Calculated properties

At the HSE12 level, B2Ga2O7Sr in No. 63 shows a calculated width of the largest electronic gap close to EF of 6.568 eV and a calculated highest occupied to lowest unoccupied eigenvalue gap of 6.568 eV.

At the r2SCAN meta-GGA level, Ga substituting for Ni (next to 6 Te) in Ni2SbTe3 in No. 164 (1 out of 12) shows a ΔE_sub of 0.2 eV.